- TaCoIr6 in Fm-3m: r2SCAN bulk modulus 330 GPa
- tetragonal OsW in P4/mmm: r2SCAN bulk modulus 366 GPa